crystal  symmetry  system  functional  remark  result
elemental silicon  -  defect pair of H in an interstitial position and O in an interstitial position, charge +1, atom: O with 2 Si at 1.61 to 1.66 Å, part of the defect  HSE06 ΔSCF on r2SCAN geometries  such values missed their lab check; one k-point can split like atoms by about 0.3 eV  O 1s XPS chemical shift vs. interstitial O (q = 0) 0.82 eV
reduced-density amorphous InGaZnO4 (ρ = 4.75 g cm⁻³)  -  O atom (neighbours Ga at 1.83 Å (which has 4 O), Ga at 1.85 Å (4 O), In at 2.18 Å (5 O), In at 2.40 Å (6 O); 2.96 Å from the defect) at interstitial H (charge -1; as H on metal; nearest metals Ga at 1.6 Å, In at 2.9 Å, Zn at 2.9 Å, In at 3.1 Å and Zn at 3.1 Å)  LAK ΔSCF on r2SCAN geometries  not checked against measurements; a learned potential made the glass; the structure isn't a minimum in HSE06; usually not the lowest form at this charge; includes a lasting rearrangement of the glass; without the cell's charged background, about 0.2 eV higher per unit of positive charge  ΔBE(O 1s) relative to the O mean in the defect-free film 0.00 eV
zirconium(IV) silicate  I41/amd, tetragonal  vacancy on the Zr sublattice, charge -4, atom: O with 1 Si at 1.59 Å and 1 Zr at 2.06 Å, 2.2 Å from the defect  HSE06 ΔSCF on r2SCAN geometries  such values missed their lab check  EB(O 1s) − EB(O 1s, perfect crystal) -2.28 eV
bare monoclinic ZrO2(-111)  -  O atom (bonded to Mo, and to Zr of the surface) of intact adsorbed MoO2Cl2, coverage 0.75 per nm²  PBEsol ΔSCF on r2SCAN+rVV10 geometries  not checked against measurements; at best metastable, as a reacted form is lower  O 1s core-level shift with respect to Mo-bound O in gaseous MoO2Cl2 -2.59 eV
amorphous SiO2 on β-Ga2O3(010)  -  O atom (bonded to 2 Si at 1.61 Å with an angle of 127°; 6.2 Å into the amorphous SiO2 from the interface) in a stack  HSE06 ΔSCF  atoms' shifts narrowly missed their lab check; one small model of the interface; includes this model's interface dipole  O 1s core-level shift (CLS) referenced to the mean binding energy within the β-phase Ga2O3 0.78 eV
atomistic model 3 of SiO2 on the (001) surface of silicon  -  O atom (bonded to 2 Si at 1.65 to 1.66 Å with an angle of 156°; 1.9 Å from the defect's centre; at the interface) at a Si vacancy (charge 0; 0.6 Å into the Si from the interface) in a stack  PBEsol ΔSCF on HSE06 geometries  atoms' shifts narrowly missed their lab check; one small model of the interface; includes a wider rearrangement of the stack; atoms move off their sites  O 1s BE shift vs. the same atom without the defect 0.11 eV; initial-state O 1s binding energy shift relative to the same atom in the defect-free structure 0.02 eV; O 1s ΔBE, final-state part (with defect minus without, same atom) 0.09 eV
Al2O3 on In0.5Ga0.5As(110)  -  O atom (bonded to 3 Al at 1.72 to 1.89 Å; 1.2 Å into the amorphous Al2O3 from the interface) in a stack  PBEsol ΔSCF on HSE06 geometries  atoms' shifts narrowly missed their lab check; one small model of the interface; the alloy is an ordered stand-in  O 1s CLS vs. mean BE inside a-Al2O3 -0.56 eV; O 1s BE shift due to initial-state effects, relative to the average BE inside the a-Al2O3 layer -0.24 eV; core-hole screening contribution to the O 1s shift with respect to the average line in the interior of the amorphous Al2O3 -0.32 eV
H-terminated 4H-SiC(0001) (one H per surface Si)  -  O atom (in OH; bonded to H, and to Si of the surface; donating an H bond to O) of reacted O2 (split into 2 × OH (with H from the slab, on Si)), at a coverage of 1.02/nm²  PBEsol ΔSCF on r2SCAN+rVV10 geometries  not checked against measurements; other products may be lower  shift in O 1s core ionisation energy relative to oxygen attached to 2 H in H2O gas -2.94 eV
baddeleyite-type hafnium(IV) oxide  -  defect pair of a Si dopant on a Hf site and an O self-interstitial, charge -2, on the O site with 3 Hf at 2.04 to 2.14 Å, atom: O with 3 Hf at 2.03 to 2.32 Å and 4 O at 2.42 to 2.63 Å, part of the defect  r2SCAN ΔSCF  such values missed their lab check  O 1s core-level shift with respect to the site-averaged pristine bulk value -1.32 eV; initial-state O 1s binding-energy shift with respect to the O site average in the pristine crystal -1.14 eV; final-state relaxation contribution to the O 1s BE shift from the perfect-lattice O site average -0.18 eV
non-crystalline HfO2 on top of a single MoS2 monolayer  -  O atom (bonded to 4 Hf at 2.12 to 2.43 Å; 3.1 Å into the amorphous HfO2 from the interface) in a stack  HSE06 ΔSCF on HSE06+D3(BJ) geometries  atoms' shifts narrowly missed their lab check; one small model of the interface  O 1s CLS vs. mean BE inside a-HfO2 0.04 eV
α-cristobalite SiO2(101) with 4.9 single silanols per nm²  -  O atom (in C3H8AlO2; bonded to H and Al) of the adsorbed product of the step O-AlMe(OiPr)* + H2O → O-Al(OH)(OiPr)* + CH4 (earlier: AlMe2(OiPr) monomer binds at O-H and loses Me as CH4), coverage 0.61 per nm²  PBEsol ΔSCF on r2SCAN+rVV10 geometries  not checked against measurements; the product may have lower forms  shift in O 1s core ionisation energy relative to oxygen attached to 2 H in H2O gas -2.60 eV
amorphous In-Ga oxide (In:Ga = 1:5)  -  O atom (neighbours Ga at 1.83 Å (which has 4 O), Ga at 1.90 Å (4 O), Ga at 2.05 Å (4 O); 2.29 Å from the defect) at an O vacancy holding one H (charge -1; as H on metal; the missing O was bonded to 3 Ga; nearest metals Ga at 1.8 Å, Ga at 1.9 Å, Ga at 2.2 Å, Ga at 3.3 Å and Ga at 3.9 Å)  HSE06 ΔSCF on r2SCAN geometries  not checked against measurements; a learned potential made the glass; metals trap two of the electrons, and in HSE06 such forms are almost never as stable as charge +1; without the cell's charged background, about 0.2 eV higher per unit of positive charge  ΔBE(O 1s) relative to the O mean in the defect-free film 0.16 eV
Al2SiO5 on GaN(0001)  -  O atom (bonded to 1 Al at 1.72 Å and 1 Ga at 1.83 Å with an angle of 127°; 1.0 Å into the amorphous Al2SiO5 from the interface at the Ga face (0001) of GaN) in a stack  PBEsol ΔSCF on HSE06 geometries  atoms' shifts narrowly missed their lab check; one small model of the interface  O 1s CLS vs. mean BE inside a-Al2SiO5 -1.77 eV; O 1s BE shift due to initial-state effects, relative to the average BE inside the a-Al2SiO5 layer -0.87 eV; core-hole screening contribution to the O 1s shift with respect to the average line in the interior of the amorphous Al2SiO5 -0.90 eV
a-Al2O3 on a-InGaZnO4  -  O atom (bonded to 1 Ga at 1.83 Å, 1 Zn at 2.04 Å and 1 In at 2.09 Å; 4.9 Å into the amorphous InGaZnO4 from the interface) in a stack  r2SCAN ΔSCF on HSE06 geometries  atoms' shifts narrowly missed their lab check; one small model of the interface  O 1s CLS vs. mean BE inside a-InGaZnO4 -0.44 eV
a-HfO2 on a-InGaZnO4  -  O atom (bonded to 1 Ga at 1.84 Å and 2 In at 2.12 to 2.17 Å; 5.5 Å from the defect's centre; 3.4 Å into the amorphous InGaZnO4 from the interface) at an O vacancy (charge 0; 6.5 Å into the amorphous InGaZnO4 from the interface) in a stack  r2SCAN ΔSCF on HSE06 geometries  atoms' shifts narrowly missed their lab check; one small model of the interface  ΔBE(O 1s) vs. the interior mean of defect-free amorphous InGaZnO4 -0.04 eV
adsorbate-free Ru(0001)  -  O atom (in C5H7O2; bonded to C, and to Ru of the surface; O-C 1.31 Å, O-surface Ru 2.03 Å) of the adsorbed product of the step Cu(acac)2 → Cu(acac)* + acac*, at a coverage of 0.99/nm²  r2SCAN ΔSCF on r2SCAN+rVV10 geometries  not checked against measurements; the product may have lower forms  O 1s BE shift from O with 2 bonded H neighbors in H2O vapor (WF of the adsorbate-free surface added) -4.31 eV; O 1s BE shift due to initial-state effects, relative to O with bonds to 2 H in H2O vapor, with the adsorbate-free surface's WF added 0.93 eV; screening contribution to the O 1s binding energy shift with respect to O bound to 2 H in gaseous H2O, with the work function of the adsorbate-free surface added -5.24 eV
TiN(001)/m-HfO2(010)/TiN(001) stack with 3.7 extra O atoms per nm²  -  O atom (bonded to 3 Hf at 2.07 to 2.27 Å; 2.3 Å from the defect's centre; 4.7 Å into the monoclinic HfO2(010) from the electrode's outer plane) at an O vacancy (4.3 Å into the monoclinic HfO2(010) from the electrode's outer plane) in a stack  r2SCAN ΔSCF  atoms' shifts narrowly missed their lab check; one small model of the interface; includes a wider rearrangement of the stack  O 1s BE shift vs. the same atom without the defect -0.04 eV
interface model of orthorhombic Hf0.5Zr0.5O2(100) on a-Al2O3  -  O atom (bonded to 2 Zr at 2.04 to 2.18 Å and 1 Hf at 2.12 Å; 5.8 Å into the orthorhombic Hf0.5Zr0.5O2 from the interface) in a stack  HSE06 ΔSCF  atoms' shifts narrowly missed their lab check; one small model of the interface; the alloy is an ordered stand-in  O 1s binding energy minus its mean value inside the orthorhombic Hf0.5Zr0.5O2 -0.14 eV
Si(001) with an overlayer of Si4O5N2  -  O atom (bonded to 2 Si at 1.62 to 1.67 Å with an angle of 129°; 1.9 Å from the defect's centre; 5.2 Å into the amorphous Si4O5N2 from the interface) at a Si dangling bond (backed by two N and one O) with added F (charge 0; 4.1 Å into the amorphous Si4O5N2 from the interface) in a stack  HSE06 ΔSCF  atoms' shifts narrowly missed their lab check; one small model of the interface  ΔBE(O 1s) vs. the interior mean of defect-free amorphous Si4O5N2 0.56 eV
amorphous HfO2 on amorphous SiO2  -  O atom (bonded to 1 Si at 1.63 Å and 2 Hf at 2.08 to 2.22 Å; 4.7 Å from the defect's centre; 1.0 Å into the amorphous HfO2 from the interface) at an O vacancy (charge -2; 3.1 Å into the amorphous SiO2 from the interface) in a stack  r2SCAN ΔSCF on HSE06 geometries  atoms' shifts narrowly missed their lab check; one small model of the interface  O 1s BE shift vs. the same atom without the defect -0.66 eV
a-InGaZnO (In:Ga:Zn = 10:1:1)  -  O atom (neighbours In at 2.07 Å (which has 5 O), In at 2.15 Å (6 O), In at 2.19 Å (6 O)), undefected host, quenched structure no. 2  HSE06 ΔSCF on r2SCAN geometries  not checked against measurements; a learned potential made the glass  ΔBE(O 1s) relative to the O mean in the defect-free film -0.51 eV
a-InGaZnO (In:Ga:Zn = 2:1:2)  -  O atom (neighbours In at 2.08 Å (which has 5 O), Ga at 2.11 Å (5 O), In at 2.18 Å (5 O), In at 2.25 Å (6 O)), undefected host, quenched structure no. 3  r2SCAN ΔSCF  not checked against measurements; a learned potential made the glass  ΔBE(O 1s) relative to the O mean in the defect-free film -0.17 eV
hydroxyl-terminated α-Al2O3(0001) at a bridging OH coverage of 15.3 nm⁻²  -  O atom (in C2H6AlO3; bonded to O and Al; accepting an H bond from O) of the adsorbed product of the step O-AlMe2* + O3 → O-AlMe(OOOMe)* (earlier: AlMe3 monomer binds at O-H and loses Me as CH4), at a coverage of 0.73/nm²  PBEsol ΔSCF on r2SCAN+rVV10 geometries  not checked against measurements; the product may have lower forms  O 1s BE shift (reference: O attached to O in O3 vapor) -5.79 eV
a-La2O3 on a-HfO2  -  O atom (bonded to 4 La at 2.32 to 2.63 Å; 5.8 Å into the amorphous La2O3 from the interface) in a stack  r2SCAN ΔSCF on HSE06 geometries  atoms' shifts narrowly missed their lab check; one small model of the interface  O 1s CLS vs. mean BE inside a-La2O3 0.09 eV